Computed values

formula, symmetry, case, method, volume per atom [Å3/atom]
CrRu₃, #194, no spin, DFT (r2SCAN), 13.0
Fe3Cu5, C2/m, -, DFT (r2SCAN), 11.6